First-principles data

Within HSE06, AuKCsP (Ama2) is found to have a computed band gap of 1.7 eV.
Ga₄Mo₃VHf₄ (I4̄2m) was studied in PBEsol, where its density of states within about 0.4 eV of the Fermi energy equals 0.562 states/eV per atom and its ΔH_mix relative to HfVGa (P4/nmm) and HfMoGa (P4/nmm) equals -17.94 meV per atom.
Within PBEsol, Mo₂WNb (P4/mmm) is found to have an atomic volume of 16 Å^3/atom.
CoPt2Pd (P-1) was studied in EAM (force field), where its highest phonon frequency at q = 0 for the cell used in the calculation equals 238.5 cm^-1.
ordered AlAs₀.₅Sb₀.₅ (P3m1) (P = 1 GPa) was studied in PET-OMAD-S (machine-learned potential), where its atomic volume equals 25 Å^3/atom.
Within PBEsol, BaZnAl3 (I4mm) (remark: without LO-TO splitting) is found to have a highest phonon wavenumber at q = 0 (without LO–TO splitting) of 300 cm^-1.
YLiCl₄ (C2/m) (-1% axial strain in the [010] direction) was studied in rVV10 (remark: without LO-TO splitting), where its highest phonon wavenumber at q = 0 (without LO–TO splitting) equals 303 cm^-1.
RuMoBaAs₂ (I4̄m2) was studied in SevenNet-0 (machine-learned potential), where its lowest zone-center optical phonon frequency (negative if imaginary) equals 37.60 cm^-1.
Within HSEsol, Sn₃InMo₂ (Fmm2) is found to have a computed band gap of 0.0 eV.
Within r²SCAN, LaAgCdSb2 (P3m1) is found to have an E_f of -0.7 eV atom⁻¹.
ordered ZnS₀.₂₅Se₀.₇₅ (P4̄m2) was studied in PBEsol, where its E_f equals -0.7 eV atom⁻¹.
Sc2InAlN4 (P4mm) was studied in PET-MAD-S 1.6 (machine-learned potential) (remark: without LO-TO splitting), where its highest phonon wavenumber at q = 0 (without LO–TO splitting) equals 762 cm^-1.
strontium tetrasulfide (SrS₄) (P2/m) was studied in r2SCAN+rVV10, where its atomic volume equals 24 Å^3/atom.
Within HSE06, Pb₃Sn₃S₂Se₄ (C2) (+0.5% (010) biaxial strain) is found to have a computed band gap of 0.3 eV.
In₂Au₂Sb (P3̄m1) (ε = -4.5% along [112̄0], all other strain components zero) was studied in PBEsol, where its density of states within about 0.2 eV of the Fermi energy equals 0.367 states/eV per atom, its strain energy E_s equals 12.29 meV per atom and its σ (uniaxial, tension positive) equals -4.029 GPa.
ordered MgMnSi₀.₇₅Ge₀.₂₅ (I4mm) (+0.5% axial strain in the [110] direction) was studied in r²SCAN (remark: not the ground state; doubtful: the cells may be in different spin or electronic states, so their differences needn't come from the stated change), where its total magnetic moment per atom equals 1.0 μ_B/atom.